| formula | system | theory | remark | surface stress along the cell's 5.21 Å edge (positive if tensile) [N/m] | surface stress perpendicular to the cell's 5.21 Å edge (positive if tensile) [N/m] | magnitude of the shear surface stress along the cell's 5.21 Å edge [N/m] |
|---|---|---|---|---|---|---|
| a free-standing (110) film of 4 cation layers cut from non-polar orthorhombic (Pbcn) Hf0.5Zr0.5O2 | indexed on a 5.0 × 5.7 × 5.2 Å cell, Hf and Zr in alternate planes, bare | r2SCAN+rVV10 | not checked against measurements | -2.89 | -0.25 | 0.49 |